Calculated properties

Compound	Space group	Functional	Heat of formation [eV/atom]
Cu₃₂Cd₁₅MnO₆₄	I-4, #82	r2SCAN+U	-0.86